r2SCAN with spin-orbit coupling predicts that InHSeS (Cmc2$_1$) has a fraction of the CBM spin texture along a single axis (r2SCAN) of 77 %, a r2SCAN spin splitting at the conduction band minimum of 1 meV, a r2SCAN spin splitting at the valence band maximum of 0.000 meV, a coefficient of the k-linear term in the conduction-band-edge spin splitting calculated with r2SCAN of 0.21 eV Å and a r2SCAN k-linear spin-splitting coefficient at the VBM of 0.03 eV Å.
r2SCAN with spin-orbit coupling predicts that NaPb3SbS5 (P1) has a fraction of the CBM spin texture along a single axis (r2SCAN) of 81 %, a r2SCAN spin splitting at the conduction band minimum of 75 meV, a r²SCAN VB-edge uniaxial spin fraction of 79 %, a r2SCAN spin splitting at the valence band maximum of 27 meV and a r²SCAN conduction-band-edge Rashba constant of 1.18 eV Å.
r2SCAN with spin-orbit coupling predicts that stannite Cu$_2$ZnSiTe$_4$ (I-42m) has a fraction of the CBM spin texture along a single axis (r2SCAN) of 66 %, a r2SCAN spin splitting at the conduction band minimum of 21 meV, a r2SCAN spin splitting at the valence band maximum of 0.000 meV, a spin-orbit split-off energy Δ$_{SO}$ (r2SCAN) of 0.529 eV and a coefficient of the k-linear term in the conduction-band-edge spin splitting calculated with r2SCAN of 0.56 eV Å.
r2SCAN with spin-orbit coupling predicts that Cs$_2$Se$_3$ (Cmc2$_1$) has a fraction of the CBM spin texture along a single axis (r2SCAN) of 96 %, a r2SCAN spin splitting at the conduction band minimum of 2 meV, a r2SCAN spin splitting at the valence band maximum of 14 meV, a r²SCAN conduction-band-edge Rashba constant of 0.05 eV Å and a valley splitting at the valence band maximum (r2SCAN) of 14 meV.